First-principles data

Compound, Space group, Case, Method, Remark, Result
ZrPt2S5Se, P3m1, lattice fixed to that of TiPt2S5Se, HSE06+D3(BJ), -, calculated band gap 0.15 eV
cassiterite (tin(IV) oxide), -, "+2.4% [100] uniaxial strain, lateral dimensions fixed", r2SCAN, -, mean distance to the nearest neighbour 2.074 Å; shortest distance from Sn to its first shell of neighbours 2.074 Å; longest distance from Sn to its first shell of neighbours 2.087 Å
Ti8MgCd3, C2/m, -, PET-MAD-S 1.6 (machine-learned potential), -, bulk modulus 92 GPa
CaCd2Sb2, P-3m1, -, PBEsol, -, elastic constant C44 14.10 GPa; Poisson's ratio (Hill average) 0.310; longitudinal speed of sound in a polycrystal 3.426 km/s; transverse speed of sound in a polycrystal 1.798 km/s; elastic Debye temperature 197.4 K
SrInO6I, P312, -, r2SCAN+D3(BJ)-ATM, -, static dielectric constant 8.8
Zr2SiSb3, P-4m2, -, SevenNet-l3i5 (machine-learned potential), without LO-TO splitting, highest zone-center phonon 228 cm-1
ZrSc5C3, Cm, -, r2SCAN+rVV10, -, calculated band gap 0.00 eV
CuAgB2S2Se2, C2, -, PBEsol, -, lowest optical phonon at the zone centre (negative if imaginary) 37.11 cm⁻¹; mean electronic relative permittivity 9.260; long-wavelength refractive index (mean over directions) 3.043
Pd2Ga3, P-3m1, -, r2SCAN-L, -, density of states within about 0.2 eV of the Fermi level 0.283 states/eV per atom
Pt3S, Cmcm, -, r2SCAN, -, volume 16.3 Å³/atom
TiRuAl6, P4/mmm, -, r2SCAN, -, density 4.349 g/cm³; mean distance to the nearest neighbour 2.697 Å; lattice constant a 3.956 Å; lattice constant c 7.582 Å; mean distance from the Ru site to its 12 nearest neighbours 2.708 Å
Lu6P3TeSe2, C2/m, -, PET-MAD-S 1.6 (machine-learned potential), -, shear modulus (Hill average) 50.31 GPa; Young's modulus (Hill average) 126.4 GPa; Poisson's ratio (Hill average) 0.256; longitudinal speed of sound in a polycrystal 4.161 km/s; transverse speed of sound in a polycrystal 2.383 km/s; elastic Debye temperature 280.0 K